First-principles data

Sb_Zn-doped Zn$_{2}$SnO$_{4}$ (P$_{4122}$) at 3.12% Zn-site occupancy, 7.7×10²⁰ cm⁻³, periodically repeated neutral dopants, site with 4 O neighbors and point symmetry 2, r2SCAN lattice constants of the pristine host, no SOC | DFT-r2SCAN (remark: the same calculation in HSE06 missed its lab check) | band-filling shift of the absorption edge for as many electrons in the rigid bands of the dopant-free host: 0.963 eV | optical effective mass of the undoped host in the rigid-band approximation at the same electron concentration: 0.399 m_e | unscreened free-carrier plasma energy from rigid filling of the undoped host's conduction bands to the same electron concentration: 1.63 eV
InGaZnO$_{4}$ (R3m) doped with germanium to 4.9×10²⁰ atoms/cm³ (4% of the gallium sites), Ga and Zn on separate crystal planes, periodically arranged neutral dopants, cell fixed to the undoped r2SCAN one, spin-orbit interaction omitted | DFT-r2SCAN (remark: the same calculation in HSE06 missed its lab check) | band-filling shift of the absorption edge for as many electrons in the rigid bands of the dopant-free host: 0.794 eV | optical effective mass of the undoped host in the rigid-band approximation at the same electron concentration: 0.354 m_e | unscreened free-carrier plasma energy from rigid filling of the undoped host's conduction bands to the same electron concentration: 1.38 eV
MgZnO$_{2}$:Ce (space group Pmc2₁) with Ce substituting 6.25% of Mg, [Ce_Mg] = 1.3×10²¹ cm⁻³, ordered alloy, neutral dopants in a periodic supercell, undoped r2SCAN lattice parameters, without SOC | DFT-r2SCAN (remark: the same calculation in HSE06 missed its lab check; dopant states pin the Fermi level, so the carrier count is an estimate) | band-filling shift of the absorption edge for as many electrons in the rigid bands of the dopant-free host: 1.018 eV | optical effective mass of the undoped host in the rigid-band approximation at the same electron concentration: 0.488 m_e | unscreened free-carrier plasma energy from rigid filling of the undoped host's conduction bands to the same electron concentration: 1.78 eV
P-doped InGaZnO$_{4}$ (R3m, 11.1% of Ga sites substituted, 1.4×10²¹ cm⁻³), crystalline, Ga and Zn in distinct layers, ordered neutral dopants, lattice constants fixed at pristine r2SCAN values, dopant site symmetry m, SOC neglected | DFT-r2SCAN (remark: the same calculation in HSE06 missed its lab check; another form is close in energy, and other methods may prefer it) | band-filling shift of the absorption edge for as many electrons in the rigid bands of the dopant-free host: 1.882 eV | optical effective mass of the undoped host in the rigid-band approximation at the same electron concentration: 0.639 m_e | unscreened free-carrier plasma energy from rigid filling of the undoped host's conduction bands to the same electron concentration: 2.42 eV
Si-substituted InSb (F-43m, 6.25% Si occupancy on the In site, 9.0×10²⁰ cm⁻³), ordered neutral dopants, r2SCAN+rVV10 lattice parameters of the pristine host, spin-orbit coupling neglected | DFT-r2SCAN (remark: the same calculation in HSE06 missed its lab check) | band-filling shift of the absorption edge for as many electrons in the rigid bands of the dopant-free host: 1.156 eV | optical effective mass of the undoped host in the rigid-band approximation at the same electron concentration: 0.205 m_e | unscreened free-carrier plasma energy from rigid filling of the undoped host's conduction bands to the same electron concentration: 2.46 eV